Computed values

GaN, Ga vacancy, charge -2, spin 1/2, about Cs symmetry, nucleus: Ga with 4 N at 1.85 to 1.98 Å, 3.86 Å from the atom with the most spin, mean of 2 alike; r2SCAN on HSE06 geometries (remark: the isotropic part lacks core polarization; in a test radical the isotropic part was over 25% off the all-electron value); ⁶⁹Ga isotropic hyperfine coupling: -8.27 MHz; Ga-69 dipolar hyperfine constant A_dip (A∥ = A_iso + 2A_dip): 0.28 MHz